TiTaC in P-1 by r²SCAN => energy of formation -0.70 eV/atom